DFT results

aminated monoclinic HfO2(001), with 3.8 bridging NH2 and 3.8 bridging OH per nm², HfCl4 adsorbed on a full inhibitor layer of aniline (bound by aniline + NH2* → C6H6N* + NH3; 3.8 per nm²), less one molecule per cell,, 1.06 nm² cell by rev-vdW-DF2//r2SCAN+rVV10 (remark: not checked against measurements; the slab has a lower form) -> ΔE_ads for the molecularly adsorbed state (negative = stable) -1.48 eV
clean (100) surface of TiN, tricarbonyl(trimethylenemethane)ruthenium adsorbed on a full inhibitor layer of butanoic acid (bound by nPrCOOH → C4H7O2* + ½ H2; 5.6 per nm²), in-plane cell area 1.78 nm² by rev-vdW-DF2//r2SCAN+rVV10 (remark: not checked against measurements; its electronic state is in doubt) -> ΔE_ads for the molecularly adsorbed state (negative = stable) -0.37 eV